DFT results

Formula, Symmetry, Method, Theoretical density [g/cm^3]
In2AlF5, Cmcm, r2SCAN+rVV10, 4.03